Simulation summary

Task: estimate the ωB97X-D3(BJ) result for gaseous InF3(SMe2) (name: (dimethyl sulfide)trifluoroindium).
Answer: minimum In–F distance between central atom and ligand 1.952 Å, max. central atom-ligand distance d(In-F) 1.967 Å, R_In–S 2.550 Å, smallest F–In–F bond angle 114 °, ∠(F–In–F)_max 121 ° and narrowest F–In–S angle 93 °